## amorphous SiO2 with 4.1 OH per nm², reaction O-[C8H11O2Si]* + Hf(NMe2)4 → O-Hf(NMe2)3* + [C8H11O2Si]NMe2 (Hf(NMe2)4 = tetrakis(dimethylamido)hafnium) at a full inhibitor layer of trimethoxy(phenyl)silane (bound by SiPh(OMe)3 + H* → SiC8H11O2* + CH4O; 2.1 per nm²), 1.45 nm² cell, gas at 10 Pa
transition-state theory on ωB97M-V//r2SCAN+rVV10 results
remark: not checked against measurements; one patch of a glass that a learned potential made; the slab has a lower form; with estimated vibrations
log10 of the net rate per site in s⁻¹ at 150 °C, ignoring competing reactions: -8.3
log10 of the net rate per site in s⁻¹ at 250 °C, ignoring competing reactions: -8.1
log10 of the net rate per site in s⁻¹ at 350 °C, ignoring competing reactions: -7.9